First-principles data

r2SCAN meta-GGA gives Y₃PtAl₃Ge₂ [P6̄2m] a resistivity at 300 K of 77.2 μΩ cm. r2SCAN meta-GGA predicts that ScAgAl₂ [P4/mmm] has a resistivity at 300 K of 9.7 μΩ cm. r2SCAN meta-GGA gives Dy₄Bi₃Te [I4/mmm] a resistivity at 300 K of 25.2 μΩ cm. r2SCAN meta-GGA gives YAu₆Si₂ [P4/mmm] a resistivity at 300 K of 24.0 μΩ cm.